Calculated properties

Q: What does RPBE//r2SCAN+rVV10 give for the reaction O-Hf(OEt)3* + H2O → O-Hf(OH)(OEt)2* + EtOH (co-reactant's ligand exchange; following O-H* + Hf(OEt)4 → O-Hf(OEt)3* + EtOH; the grafted Hf is bonded to one O and one OH of the surface) on alpha-cristobalite SiO₂ (101) surface, single silanol coverage 4.9 /nm² (1.63 nm² cell) (remark: r2SCAN+rVV10 missed its lab check on barriers)?
A: The activation barrier (from the adsorbed state) is 0.30 eV, the transition-state energy (relative to the separated reactants) is -0.10 eV, the reverse barrier (from the adsorbed products) is 0.23 eV and the overall barrier (largest rise from any state to a later one, desorption included) is 0.30 eV.

Task: estimate the HSE06-D3(BJ)//r2SCAN+rVV10 result for the reaction RuO4 → RuO4* (with its Ru=O added across a bond of the surface's Si, which opens) on a-Si₃N₄ surface at coverages of 4.3 nm⁻² for F and 4.3 nm⁻² for NH (1.16 nm² cell) (remark: r2SCAN+rVV10 missed its lab check on barriers; its edge-sharing tetrahedra may be unusually reactive; one patch of a glass that a learned potential made; the slab has a lower form).
Answer: activation barrier (from the adsorbed state) 1.15 eV and transition-state energy (relative to the separated reactants) 0.52 eV

Task: estimate the rev-vdW-DF2//r2SCAN+rVV10 result for the reaction O-H* + AlMe2(OiPr) → O-AlMe(OiPr)* + CH4 (first ligand exchange) on monoclinic ZrO₂(001) ALD starting surface with 7.5 bridging hydroxyls (OH) per nm² (1.07 nm² cell) (remark: r2SCAN+rVV10 missed its lab check on barriers).
Answer: activation barrier (from the adsorbed state) 0.64 eV, transition-state energy (relative to the separated reactants) -1.67 eV and reverse barrier (from the adsorbed products) 0.96 eV

Task: estimate the r2SCAN+rVV10 result for the etch step (*Si)2(*SiF)SiF + HF(g) → (*Si)2SiF2 + *SiHF (HF breaking the Si-Si dimer bond; biaxially strained by +2%) on (2×1) Si(100) with one fluorine atom chemisorbed on each atom of the surface dimers (1.23 nm² cell) (remark: this method missed its lab check on barriers).
Answer: activation barrier (from the adsorbed state) 1.46 eV, transition-state energy (relative to the separated reactants) 1.11 eV, reverse barrier 2.89 eV and overall barrier (largest rise from any state to a later one) 1.46 eV

Task: estimate the RPBE//r2SCAN+rVV10 result for the etch step (*Si)2GeF2 → the surface without it + GeF2(g) (GeF2 leaving; once the site has reacted with 1 F2) on Si₀.₅Ge₀.₅(100) 2×1 with a single F bonded to each dimer atom (at a site where one Ge atom starts bonded to F at 1.72, F at 1.77, Si at 2.39, Si at 2.40 Å, 1.22 nm² cell) (remark: r2SCAN+rVV10 missed its lab check on barriers; one random arrangement of the alloy).
Answer: activation barrier 1.82 eV, reverse barrier (from an intermediate) 1.47 eV and overall barrier (largest rise from any state to a later one, desorption included) 1.82 eV

Task: estimate the HSE06-D3(BJ)//r2SCAN+rVV10 with a ωB97M-V cluster correction result for the etch step (*Ge)SiHF2 + HF(g) → *GeH + SiHF3(g) (HF breaking the last Si-Ge back bond) on Ge(111) with a monolayer of H (one on each outermost Ge atom) (1.25 nm² cell) (remark: r2SCAN+rVV10 missed its lab check on barriers).
Answer: activation barrier (from the adsorbed state) 1.51 eV, transition-state energy (relative to the separated reactants) 1.29 eV and reverse barrier (from the adsorbed products) 2.73 eV